Computed values

Crystal  Symmetry  System  Functional  off-centre shift of erbium relative to the lattice site [Å]
Si  -  erbium on a lattice site (Er_{Si}), charge state -1, Er relaxed off-center  DFT-r2SCAN  0.81
zinc-blende Ge0.5Si0.5  F-43m, #216  erbium at the silicon position (Er_{Si}), ordered supercell, defect charge -1, Er displaced from the lattice site after relaxation  DFT-r2SCAN  0.76
ZnInGaO4  R3m  Er on Ga's site, ordered model, neutral  DFT-r2SCAN  0.04